DFT results

Crystal, Functional, Remark, Result
RuH2(PF3)_ads → RuH(PF3)_ads + H_ads step on the Ru/Si-terminated surface of CsCl-type RuSi(110), r2SCAN+rVV10//rev-vdW-DF2, the same calculation in rev-vdW-DF2 missed its lab check, transition-state energy relative to the adsorbed reactant 0.59 eV
gas-phase dissociation HfF2(NMe2)2⁺ → HfF(NMe2)2⁺ + F, ωB97M-V//ωB97X-D3(BJ), not checked against measurements, reaction energy for dissociation at 0 K 5.20 eV